According to r2SCAN+D3(BJ), monoclinic ordered Sb2S1.5Se1.5 (P2_1/m, No. 11) has a lattice constant a of 11.31 Å, a lattice constant b of 3.903 Å and a lattice constant c of 11.70 Å.
At the HSE level, a neutral Ta vacancy in Ta3Mo5 (Im-3m) (32-atom cell) shows a density of states within about 0.4 eV of the Fermi level of 0.560 states/eV per atom.
At the GGA-PBEsol level, the triclinic ZnVO3 (001) surface (P-1, No. 2) (10.0 Å film) shows a largest spin moment on one atom of 0.814 μB.
At the HSE level, neutral V_Sn (site 5 of 6) in orthorhombic Si7GeSn6 (Imm2, No. 44) (28-atom cell, from the pure elements) (remark: doubtful: it includes the strain energy of another functional's geometry) shows a formation energy of 2.0 eV.
According to r²SCAN, trigonal Hf2CuZn6 (P-3m1, No. 164) has a volume of 15 Å³ per atom.
According to MGGAC, the rhombohedral NaLi4NBr2 (11-20) surface (R-3m, No. 166) (5.7 Å film) has a calculated band gap of 2.5 eV.
According to rVV10, an isolated sheet of monoclinic Hf2Ti2Se7Te (Pm, No. 6) (1 layer) has a formation energy of -1.0 eV per atom.
At the rev-vdW-DF2 level, neutral V_As (next to 3 Ga and 1 In) in monoclinic InGa3As3Sb (Pm, No. 6) (32-atom cell, from the pure elements) (remark: doubtful: it includes the strain energy of another functional's geometry) shows a formation energy of 2.1 eV.
According to r2SCAN+D3(BJ), neutral Se_S (site 3 of 4) in monoclinic Zr2TiS4Se2 (Cm, No. 8) (36-atom cell, from the pure elements) has a formation energy of 0.5 eV.
At the GGA-PBEsol level, a (001)-oriented slab of Rh3Ni4 (about 12 Å thick ({100} on the underlying cubic axes), with Ru for the outermost Rh) (remark: doubtful) shows a net magnetic moment of 0.3 μB per atom.
At the DFT-LDA level, As_Te in tetragonal Ga2S2Te (I4_1md, No. 109) (1 in 6) shows a net spin moment of the cell of 1 μB and a largest spin moment on one atom of 0.829 μB.
At the GGA-PBEsol level, trigonal Co4Ni3Cu3 (P3m1, No. 156) shows a formation energy of 0.1 eV per atom.